First-principles data

[DFT (PBEsol)] MoW₂Si₆ (space group C222), under biaxial strain of +1.5% in the (100) plane, other dimensions fixed: ⟨dNN⟩ = 2.587 angstrom, shortest Mo–X distance (X in the first shell) = 2.594 angstrom, d_max from Mo to its first coordination shell = 2.713 angstrom